First-principles data

With DFT (r2SCAN), we obtain for SnHgCuAgS4 (I-4) a mean free path above which phonons carry half of the heat at 300 K (Boltzmann transport, r²SCAN) of 28.0 nm and a proportion of heat-carrying phonon scattering due to four-phonon interactions in an r2SCAN BTE calculation at 300 K of 33.4 %.

Calculations on Y6Ca2RaO12 (P-6) with DFT (r2SCAN) yield a mean free path above which phonons carry half of the heat at 300 K (Boltzmann transport, r²SCAN) of 25.2 nm, a direction-averaged phonon thermal conductivity of the isotopically pure crystal at 300 K from the Boltzmann transport equation with r2SCAN of 3.95 W m-1 K-1 and a proportion of heat-carrying phonon scattering due to four-phonon interactions in an r2SCAN BTE calculation at 300 K of 6.4 %.